DFT results

transition-state theory with Eckart tunneling on PBE0-D3(BJ)//ωB97X-D3(BJ) run on gas-phase reaction CoCp(CO) + Si(NH2)4 → CoH(NHSi(NH2)3)Cp(CO), second reactant: a molecular model of an amino group; surface modeled: silicon nitride (remark: not checked against measurements; needs a change of spin, so may be far slower) finished: log10 k (k in cm³ molecule⁻¹ s⁻¹, 100 °C, singlet path, high-pressure limit) = -29.4, log10 k (k in cm³ molecule⁻¹ s⁻¹, 200 °C, singlet path, high-pressure limit) = -26.6, log10 k (k in cm³ molecule⁻¹ s⁻¹, 300 °C, singlet path, high-pressure limit) = -24.7, log10 k (k in cm³ molecule⁻¹ s⁻¹, 400 °C, singlet path, high-pressure limit) = -23.4